Simulation summary

We ran transition-state theory on HSE06-D3(BJ)//r2SCAN+rVV10 on the reaction hexyne → C6H10(CH3)* (in which the surface's Si-C bond parts, with what it took from the surface in brackets; hexyne = 3-hexyne) on SiOCH, modeled as methylated amorphous SiO2 with 2.8 Si-CH3 and 1.4 OH per nm² (1.45 nm² cell, gas at 10 Pa) (remark: r2SCAN+rVV10 missed its lab check on sticking probabilities; one patch of a glass that a learned potential made; the slab may have a lower form; with estimated vibrations) and found that its log10 of the rate constant from the adsorbed state in s⁻¹ at 250 °C is -23.4.